Simulation summary

Mg2ZnO3 in Cmmm, (010) surface, 19.1 Å film; r2SCAN+rVV10; E_vac − E_VBM 4.53 eV
SrTeO4 in Pbcn, #60, (100) slab, 8.4 Å film; DFT-HSE06; E_vac − E_VBM 7.58 eV
CdCN2 in R-3m, #166, (10-10) slab, 5.1 Å film; HISS; E_vac − E_VBM 4.83 eV
ZrP2O6F2 in P-3m1, #164, atomically thin sheet, 2 layers; vdW-DF2; E_vac − E_VBM 8.36 eV